DFT results

| Crystal | System | Method | Remark | Electronic reaction energy [eV] | Reaction free energy with each gas at 1 bar (200 °C) [eV] | Reaction free energy with each gas at 1 bar (300 °C) [eV] | Reaction free energy with each gas at 1 bar (400 °C) [eV] |
|---|---|---|---|---|---|---|---|
| the reaction Ni(CO)4(g) + 2 SiH3N(CH3)2(g) → NiSi2(s) + 2 HN(CH3)2(g) + 4 CO(g) + 2 H2(g) | - | r2SCAN+rVV10//rev-vdW-DF2 | this method missed its lab check, putting depositions too far uphill | 2.05 | -1.06 | -1.67 | -2.28 |
| reaction W((CH3)3CN)2(N(CH3)2)2(g) + 2 SiH4(g) → WSi2(s) + 2 CH3C(CH2)CH3(g) + 2 CH3NCH2(g) + 3 H2(g) + 2 NH3(g) | - | optB88-vdW//rev-vdW-DF2 | this method missed its lab check, putting depositions too far uphill | 2.02 | -2.31 | -3.15 | -4.00 |
| reaction TiBr4(g) + 7/2 [AlI3]2(g) + 13/2 H2(g) → Al3Ti(s) + 4 AlBrI2(g) + 13 HI(g) | - | r2SCAN+rVV10//rev-vdW-DF2 | this method missed its lab check, putting depositions too far uphill | 15.51 | 10.41 | 9.47 | 8.55 |
| reaction 5 Ni(EtCp)2(g) + 3 AlI3(g) → Ni5Al3(s) + 10 cyclo[C(CHCH3)CHCHCHCH](g) + 5 H2(g) + 9/2 I2(g) | - | r2SCAN+rVV10//rev-vdW-DF2 | this method missed its lab check, putting depositions too far uphill | 14.86 | 5.79 | 4.22 | 2.63 |
| reaction RhCl(PF3)2(g) → Rh(s) + 2 PF3(g) + 1/2 Cl2(g) | - | optB88-vdW//rev-vdW-DF2 | this method missed its lab check, putting depositions too far uphill | 0.77 | -0.35 | -0.56 | -0.76 |
| reaction 1/2 [RuF5]2(g) + 5/2 HCOOH(g) → Ru(s) + 5/2 CO2(g) + 5 HF(g) | - | rev-vdW-DF2 | this method missed its lab check, putting depositions too far uphill | -3.44 | -6.45 | -7.04 | -7.62 |
| formation of solid molybdenum from MoO₂F₂(g) and 3/2 HCHO(g) with evolution of 3/2 CO₂(g), 1/2 H₂O(g) and 2 HF(g) | - | optB88-vdW//rev-vdW-DF2 | this method missed its lab check, putting depositions too far uphill | 0.20 | -0.50 | -0.66 | -0.82 |
| reaction Rh(acac)3(g) + AlCl3(g) + 12 H2(g) → RhAl(s) + 15/2 C2H4(g) + 3 HCl(g) + 6 H2O(g) | acac: acetylacetonate | optB88-vdW//rev-vdW-DF2 | this method missed its lab check, putting depositions too far uphill | 2.37 | 0.24 | -0.46 | -1.11 |
| reaction Ti(C6H6)2(g) + 6 AlH(CH3)2(g) → TiAl(s) + 5 Al(CH3)3(g) + 3/2 C6H6(g) | - | RPBE//rev-vdW-DF2 | this method missed its lab check, putting depositions too far uphill | -5.12 | -4.17 | -4.09 | -4.00 |
| reaction Ni(CH2CHCH2)2(g) + 3 AlH(CH3)2(g) → NiAl3(s) + 6 C2H2(g) + 19/2 H2(g) | - | rev-vdW-DF2 | this method missed its lab check, putting depositions too far uphill | 12.67 | 4.58 | 3.24 | 1.88 |
| overall reaction W(CH₃)₆ (g) → W (s) + 6 CH₃ (g) | - | r2SCAN+rVV10//rev-vdW-DF2 | this method missed its lab check, putting depositions too far uphill | 6.57 | 2.26 | 1.48 | 0.72 |
| reaction Ir(acac)(CO)2(g) + 15/4 O2(g) → Ir(s) + 3 CO2(g) + 4 CO(g) + 2 H2(g) + 3/2 H2O(g) | acac: acetylacetonate | optB88-vdW//rev-vdW-DF2 | this method missed its lab check, putting depositions too far uphill | -11.06 | -15.38 | -16.17 | -16.95 |